{"formula": "Cu4SbAs", "sg": "P4mm", "case": "P-on-As substitution, 1 out of 4", "xc": "PBEsol", "density of electronic states g(E) within roughly 0.4 eV on either side of the Fermi level [states/eV per atom]": 0.294}
{"formula": "Mo2Zr", "sg": "I4_1/amd", "case": "Sc-on-Zr substitution, 25% Sc doping, -0.8% biaxial strain in the (001) plane", "xc": "LDA", "density of electronic states g(E) within roughly 0.4 eV on either side of the Fermi level [states/eV per atom]": 0.689}
{"formula": "Ru3LaB2", "sg": "P6/mmm", "xc": "PBE", "density of electronic states g(E) within roughly 0.4 eV on either side of the Fermi level [states/eV per atom]": 0.731}
{"formula": "Ge2Si3C3Sn2", "sg": "P3m1", "case": "neutral Si vacancy (site 3 of 3), 30-atom cell", "xc": "PBE+D3(BJ)", "remark": "doubtful", "density of electronic states g(E) within roughly 0.4 eV on either side of the Fermi level [states/eV per atom]": 0.133}
{"formula": "SrBa3", "sg": "P6_3/mmc", "case": "neutral H interstitial, calculated in a cell of 24 atoms", "xc": "PBE", "density of electronic states g(E) within roughly 0.4 eV on either side of the Fermi level [states/eV per atom]": 1.215}
{"formula": "Nb3Zr2CN4", "sg": "Cm", "case": "neutral antisite Nb on the Zr sublattice (next to 6 N), calculated in a cell of 30 atoms", "xc": "PBEsol", "density of electronic states g(E) within roughly 0.4 eV on either side of the Fermi level [states/eV per atom]": 0.349}
{"formula": "Li3Ga2", "sg": "R-3m", "xc": "SCAN", "density of electronic states g(E) within roughly 0.4 eV on either side of the Fermi level [states/eV per atom]": 0.176}
{"formula": "Al4CuRu", "sg": "I422", "xc": "PBE", "density of electronic states g(E) within roughly 0.4 eV on either side of the Fermi level [states/eV per atom]": 0.483}
{"formula": "MoW2NbSe8", "sg": "P3m1", "case": "N-on-Se substitution (site 4 of 8), 1 out of 24", "xc": "LDA", "density of electronic states g(E) within roughly 0.4 eV on either side of the Fermi level [states/eV per atom]": 0.267}
{"formula": "MnB2 (manganese diboride)", "sg": "P6/mmm", "case": "Ag-on-Mn substitution, 1 out of 8", "xc": "PBE", "density of electronic states g(E) within roughly 0.4 eV on either side of the Fermi level [states/eV per atom]": 0.352, "spin polarisation near the Fermi level [%]": 21.07, "total spin moment per cell [Bohr magnetons]": 3.055, "largest local spin magnetic moment μ_spin [Bohr magnetons]": 2.279}
{"formula": "Zr7HfN8", "sg": "C2/m", "xc": "r²SCAN", "density of electronic states g(E) within roughly 0.4 eV on either side of the Fermi level [states/eV per atom]": 0.302}
{"formula": "NbTaVC3", "sg": "P3m1", "xc": "LDA", "density of electronic states g(E) within roughly 0.4 eV on either side of the Fermi level [states/eV per atom]": 0.439}
{"formula": "Co2Zr2Mg3Ba2", "sg": "P2/m", "xc": "r²SCAN", "density of electronic states g(E) within roughly 0.4 eV on either side of the Fermi level [states/eV per atom]": 0.801}
{"formula": "PdFeSi4", "sg": "R-3m", "case": "Ni-on-Pd substitution, 1 out of 4", "xc": "PBEsol", "density of electronic states g(E) within roughly 0.4 eV on either side of the Fermi level [states/eV per atom]": 0.456}
{"formula": "Nb (niobium)", "case": "substitutional Ta, 1 out of 32", "xc": "LDA", "density of electronic states g(E) within roughly 0.4 eV on either side of the Fermi level [states/eV per atom]": 1.387}
{"formula": "B2 PdAl", "xc": "PBEsol", "density of electronic states g(E) within roughly 0.4 eV on either side of the Fermi level [states/eV per atom]": 0.310}
{"formula": "Pd5MgP", "sg": "P4/mmm", "xc": "PBEsol", "remark": "doubtful", "density of electronic states g(E) within roughly 0.4 eV on either side of the Fermi level [states/eV per atom]": 0.325}
{"formula": "Co3Ir", "sg": "P-6m2", "xc": "PBE", "density of electronic states g(E) within roughly 0.4 eV on either side of the Fermi level [states/eV per atom]": 1.171, "spin polarisation near the Fermi level [%]": -13.44, "largest local spin magnetic moment μ_spin [Bohr magnetons]": 1.679}
{"formula": "NiPdGe", "sg": "Pmn2_1", "xc": "PBEsol", "density of electronic states g(E) within roughly 0.4 eV on either side of the Fermi level [states/eV per atom]": 0.389}
{"formula": "Al4PBi2Sb", "sg": "P3m1", "case": "neutral Sb vacancy, 32-atom cell", "xc": "r²SCAN", "density of electronic states g(E) within roughly 0.4 eV on either side of the Fermi level [states/eV per atom]": 0.210}
{"formula": "FeCu2SSe2", "sg": "P3m1", "case": "neutral missing Se atom (site 2 of 4), calculated in a cell of 36 atoms", "xc": "PBEsol", "density of electronic states g(E) within roughly 0.4 eV on either side of the Fermi level [states/eV per atom]": 0.606, "spin polarisation near the Fermi level [%]": -5.86, "total spin moment per cell [Bohr magnetons]": 10.19, "largest local spin magnetic moment μ_spin [Bohr magnetons]": 2.581}
{"formula": "ReHfSi", "sg": "P31m", "case": "neutral missing Si atom (9-fold site), calculated in a cell of 27 atoms", "xc": "PBEsol", "density of electronic states g(E) within roughly 0.4 eV on either side of the Fermi level [states/eV per atom]": 0.462}
{"formula": "ZrTi2CN2", "sg": "P3m1", "case": "B-on-N substitution (next to 6 Ti), doped with 12.5% boron", "xc": "LDA", "density of electronic states g(E) within roughly 0.4 eV on either side of the Fermi level [states/eV per atom]": 0.316}
{"formula": "PdTeSe", "sg": "P3m1", "case": "I-on-Te substitution, doped with 11.1% iodine", "xc": "PW91", "density of electronic states g(E) within roughly 0.4 eV on either side of the Fermi level [states/eV per atom]": 0.436}